{"formula": "O6 Se2 Zr1", "sg": "P-3m1", "xc": "MACE-MPA-0+D3(BJ) (machine-learned potential)", "formation energy from the elements [eV per atom]": -1.80, "measured": "O6 Se2 Zr1 (phase not stated): formation enthalpy = -1609.5 kJ/mol, or -1.8535 eV/atom (298.15 K, HF solution calorimetry)"}
{"formula": "CuAu-type copper indium diselenide", "xc": "N12-SX", "computed band gap E_g [eV]": 0.67, "measured": "CuInSe2 (I-42d): band gap = 1.03 eV"}
{"formula": "Cd2 Ge2 Se1 Te3", "sg": "P3m1", "case": "constrained to the Ge2Zn2SeTe3 lattice", "xc": "DFT (LDA)", "computed band gap E_g [eV]": 0.00}
{"formula": "Ag2 Au1 Te2", "sg": "C2/m", "case": "ε_biax = +1.2% in the (010) plane", "xc": "DFT (PBEsol)", "cell volume per atom [Å^3/atom]": 23.6}